Computed values

[PBE0@PBE] GeO2 (germanium oxide), (101)-oriented slab, about 7 Å thick, with Se for the outermost O: ionization potential (IP) = 6.0 eV